Computed values

H4PbNCl3 (R3), at 4 GPa | mBJ | theoretical VBM–CBM gap: 3.38 eV
seleninyl fluoride (P21/m, No. 11), pressurized to 3 GPa | HSE06+BSE | binding energy Eb of the lowest-energy direct exciton: 2.635 eV | lowest optically allowed excitonic transition energy: 2.945 eV | refractive index at 589 nm including excitonic effects: 1.780
Sr2Au3Ga (Pmm2) | GGA-PBEsol | formation enthalpy: -0.67 eV per atom
Pt5Ag (Cmmm, No. 65), at the lattice parameters of Pt5Cu | MACE-MPA-0 (machine-learned potential) | lowest optical phonon frequency at Γ (imaginary shown as negative): 98.54 cm^-1
Y2CrN (R-3m, No. 166), biaxially strained by -1.5% in the (0001) plane | HSE12s | magnetic moment per atom: 0.82 μB/atom
SrCa2PbTe2Se2 (P2/m) | AM05 | average volume per atom: 30.8 Å³/atom
KTiF5 (Immm, No. 71) | r²SCAN | average volume per atom: 18.0 Å³/atom
Ca2HfZrSb4 (P2/m, No. 10) | GGA-PBEsol (remark: without LO-TO splitting) | top zone-centre optical mode: 205 cm^-1
TbAgTe2 (P-421m, No. 113) | HSE | average volume per atom: 30.2 Å³/atom
CuHg2AlSe4 (I-42m, No. 121) | PET-OMat-S (machine-learned potential) | B0: 51 GPa
rubidium hydrosulfide (Cmcm, No. 63) | r2SCAN+D3(BJ)-ATM | lowest optical phonon frequency at Γ (imaginary shown as negative): 50.88 cm^-1 | average high-frequency dielectric constant: 2.744 | mean long-wavelength refractive index: 1.656
Li2CdCl2Br2 (Cmmm) | r²SCAN | density: 3.719 g/cc | ⟨dNN⟩: 2.690 angstrom | unit-cell edge length a: 7.491 angstrom | unit cell dimension b: 11.14 angstrom | unit-cell parameter c: 3.819 angstrom | average Cd-site bond length (6 nearest neighbors): 2.711 angstrom
IrPtSn4 (P4/mmm, No. 123), biaxially strained by +0.8% in the (001) plane | r²SCAN | average volume per atom: 22.2 Å³/atom
In5AlAs6 (Pmm2, No. 25) | GGA-PBEsol (remark: without LO-TO splitting) | top zone-centre optical mode: 334 cm^-1
Nb3B2 (P4/mbm, No. 127), at the lattice parameters of V3B2 | GGA-PBEsol | ρ(300 K): 5.3 micro-ohm cm
CdZn3SeS3 (Amm2, No. 38) | GGA-PBEsol | hole effective mass mh* harmonically averaged over directions: 0.325 m_0 | modulus of rigidity (Hill average): 26.93 GPa | Young's modulus E in the Hill approximation: 71.46 GPa | highest zone-center phonon frequency of the computed cell: 310.8 cm^-1 | Hill-averaged Poisson ratio: 0.327 | vL (polycrystal): 4.712 km s⁻¹